DFT results

compound & symmetry & system & theory & ⁶⁹Ga quadrupole coupling constant [MHz] & spin density integrated over the atom's Voronoi cell [electrons] \\
\hline
monoclinic Ga2O3 & - & Tc on Ga's site, charge +1, spin 3/2, on the Ga site with 6 O at a mean 2.00 Å, about Cs symmetry, nucleus: Ga with 6 O at 1.91 to 2.13 Å, 3.14 Å from the atom with the most spin, mean of 2 alike & DD-PBE0 on HSE06 geometries & 11.7 & 0.006 \\
wurtzite gallium mononitride & P6$_3$mc, #186 & Fe$_{\mathrm{Ga}}$–Zn$_{\mathrm{Ga}}$ pair, charge -1, spin 5/2, about Cs symmetry, nucleus: Ga with 4 N at 1.94 to 1.95 Å, 3.19 Å from the atom with the most spin, mean of 2 alike, the lower in isotropic coupling's size of 2 such & r²SCAN on HSE06 geometries & -1.88 & 0.009 \\